Relaxed structures from a DFT study of these cases:
- a 2-atom Sn cluster on Rh(111)
- a single Sn adatom on Rh(111)
- a 3-atom Sn cluster on Rh(111)
- a 4-atom Sn cluster on Rh(111)
- a 5-atom Sn cluster on Rh(111)
- a 6-atom Sn cluster on Rh(111)

They can include metastable forms and reference structures, such as a clean host or a free molecule. Learned potentials proposed many of the starting structures, and made any amorphous part.

A slab (Rh64Sn6), relaxed in RPBE with the first 32 atoms held:
70
Lattice="10.9002 0 0 5.4501 9.4399 0 0 0 25.5347" pbc="T T F"
Rh 1.362 0.787 2.035
Rh 4.088 0.787 2.035
Rh 6.812 0.787 2.035
Rh 9.538 0.787 2.035
Rh 2.725 3.147 2.035
Rh 5.45 3.147 2.035
Rh 8.175 3.147 2.035
Rh 10.9 3.147 2.035
Rh 4.088 5.506 2.035
Rh 6.812 5.506 2.035
Rh 9.538 5.506 2.035
Rh 12.262 5.506 2.035
Rh 5.45 7.866 2.035
Rh 8.175 7.866 2.035
Rh 10.9 7.866 2.035
Rh 13.625 7.866 2.035
Rh 2.725 1.573 4.259
Rh 5.45 1.573 4.259
Rh 8.175 1.573 4.259
Rh 10.9 1.573 4.259
Rh 4.088 3.933 4.259
Rh 6.812 3.933 4.259
Rh 9.538 3.933 4.259
Rh 12.262 3.933 4.259
Rh 5.45 6.293 4.259
Rh 8.175 6.293 4.259
Rh 10.9 6.293 4.259
Rh 13.625 6.293 4.259
Rh 6.812 8.653 4.259
Rh 9.538 8.653 4.259
Rh 12.262 8.653 4.259
Rh 14.988 8.653 4.259
Rh 2.71 0.002 6.429
Rh 5.466 0.009 6.436
Rh 9.552 2.368 6.422
Rh 6.819 7.083 6.442
Rh 9.532 7.066 6.429
Rh 1.371 2.361 6.454
Rh 4.082 2.359 6.454
Rh 6.806 2.363 6.467
Rh 2.741 4.729 6.471
Rh 5.446 4.721 6.457
Rh 8.168 4.72 6.464
Rh 10.906 4.726 6.454
Rh 4.087 7.075 6.457
Rh 12.259 7.075 6.454
Rh 5.447 9.434 6.465
Rh 13.624 9.433 6.467
Rh 4.076 0.74 8.628
Rh 1.36 0.8 8.645
Rh 10.895 3.143 8.628
Rh 9.548 5.497 8.645
Rh 10.854 7.88 8.628
Rh 6.807 0.783 8.673
Rh 9.541 0.822 8.669
Rh 5.459 3.142 8.718
Rh 8.208 3.132 8.668
Rh 4.101 5.514 8.68
Rh 6.81 5.496 8.719
Rh 5.44 7.87 8.72
Rh 8.188 7.874 8.653
Rh 13.626 7.876 8.718
Rh 2.708 3.122 8.757
Rh 12.233 5.504 8.757
Sn 4.199 1.962 10.923
Sn 6.963 3.836 10.908
Sn 2.838 4.786 10.925
Sn 6.969 7.169 10.898
Sn 11.974 7.378 10.923
Sn 14.98 8.831 10.909

A slab (Rh64Sn6, net moment 2.8 μB), relaxed in r2SCAN+rVV10 with the first 32 atoms held:
70
Lattice="10.7147 0 0 5.3573 9.2792 0 0 0 25.1" pbc="T T F"
Rh 1.339 0.774 2
Rh 4.019 0.774 2
Rh 6.696 0.774 2
Rh 9.376 0.774 2
Rh 2.679 3.093 2
Rh 5.357 3.093 2
Rh 8.036 3.093 2
Rh 10.715 3.093 2
Rh 4.019 5.412 2
Rh 6.696 5.412 2
Rh 9.376 5.412 2
Rh 12.054 5.412 2
Rh 5.357 7.732 2
Rh 8.036 7.732 2
Rh 10.715 7.732 2
Rh 13.393 7.732 2
Rh 2.679 1.546 4.187
Rh 5.357 1.546 4.187
Rh 8.036 1.546 4.187
Rh 10.715 1.546 4.187
Rh 4.019 3.866 4.187
Rh 6.696 3.866 4.187
Rh 9.376 3.866 4.187
Rh 12.054 3.866 4.187
Rh 5.357 6.186 4.187
Rh 8.036 6.186 4.187
Rh 10.715 6.186 4.187
Rh 13.393 6.186 4.187
Rh 6.696 8.506 4.187
Rh 9.376 8.506 4.187
Rh 12.054 8.506 4.187
Rh 14.733 8.506 4.187
Rh 2.677 0.006 6.332
Rh 5.354 0.009 6.341
Rh 8.042 0.007 6.342
Rh 9.383 2.305 6.335
Rh 2.684 4.637 6.35
Rh 8.024 4.641 6.347
Rh 10.718 4.646 6.341
Rh 9.372 6.95 6.339
Rh 12.058 6.95 6.341
Rh 5.357 9.275 6.349
Rh 1.333 2.308 6.354
Rh 4.013 2.325 6.352
Rh 6.698 2.329 6.35
Rh 5.356 4.641 6.375
Rh 4.026 6.96 6.356
Rh 6.688 6.963 6.351
Rh 1.341 0.735 8.537
Rh 4.037 0.763 8.498
Rh 6.684 0.767 8.501
Rh 9.371 0.773 8.506
Rh 8.074 3.065 8.508
Rh 10.681 3.114 8.518
Rh 9.396 5.415 8.51
Rh 12.024 5.425 8.504
Rh 10.714 7.738 8.49
Rh 8.091 7.761 8.51
Rh 13.339 7.765 8.518
Rh 2.647 3.076 8.555
Rh 5.365 3.075 8.612
Rh 3.997 5.412 8.566
Rh 6.711 5.413 8.563
Rh 5.353 7.744 8.594
Sn 11.786 2.191 10.685
Sn 3.866 3.812 10.724
Sn 7.012 3.798 10.71
Sn 6.941 7.125 10.694
Sn 14.484 7.104 10.701
Sn 5.404 5.489 12.744

A slab (Rh64Sn6), relaxed in RPBE with the first 32 atoms held:
70
Lattice="10.9002 0 0 5.4501 9.4399 0 0 0 25.5347" pbc="T T F"
Rh 1.362 0.787 2.035
Rh 4.088 0.787 2.035
Rh 6.812 0.787 2.035
Rh 9.538 0.787 2.035
Rh 2.725 3.147 2.035
Rh 5.45 3.147 2.035
Rh 8.175 3.147 2.035
Rh 10.9 3.147 2.035
Rh 4.088 5.506 2.035
Rh 6.812 5.506 2.035
Rh 9.538 5.506 2.035
Rh 12.262 5.506 2.035
Rh 5.45 7.866 2.035
Rh 8.175 7.866 2.035
Rh 10.9 7.866 2.035
Rh 13.625 7.866 2.035
Rh 2.725 1.573 4.259
Rh 5.45 1.573 4.259
Rh 8.175 1.573 4.259
Rh 10.9 1.573 4.259
Rh 4.088 3.933 4.259
Rh 6.812 3.933 4.259
Rh 9.538 3.933 4.259
Rh 12.262 3.933 4.259
Rh 5.45 6.293 4.259
Rh 8.175 6.293 4.259
Rh 10.9 6.293 4.259
Rh 13.625 6.293 4.259
Rh 6.812 8.653 4.259
Rh 9.538 8.653 4.259
Rh 12.262 8.653 4.259
Rh 14.988 8.653 4.259
Rh 2.722 0.005 6.438
Rh 5.446 0.01 6.44
Rh 8.182 0.005 6.445
Rh 9.544 2.345 6.439
Rh 10.904 4.725 6.441
Rh 9.531 7.072 6.442
Rh 12.269 7.071 6.443
Rh 1.358 2.348 6.46
Rh 4.082 2.368 6.459
Rh 6.814 2.37 6.455
Rh 2.732 4.716 6.459
Rh 5.449 4.722 6.483
Rh 8.161 4.721 6.454
Rh 4.098 7.08 6.463
Rh 6.802 7.082 6.458
Rh 5.45 9.435 6.455
Rh 4.109 0.773 8.631
Rh 6.798 0.777 8.631
Rh 9.532 0.787 8.641
Rh 9.562 5.509 8.644
Rh 12.23 5.519 8.638
Rh 10.9 7.872 8.618
Rh 1.365 0.749 8.68
Rh 2.693 3.129 8.711
Rh 8.211 3.118 8.652
Rh 10.865 3.168 8.656
Rh 4.064 5.504 8.714
Rh 6.828 5.504 8.713
Rh 5.445 7.878 8.745
Rh 8.23 7.894 8.654
Rh 13.571 7.897 8.66
Rh 5.459 3.126 8.761
Sn 11.968 2.224 10.871
Sn 3.941 3.883 10.915
Sn 7.142 3.861 10.901
Sn 7.065 7.245 10.883
Sn 14.729 7.226 10.89
Sn 5.501 5.589 12.984
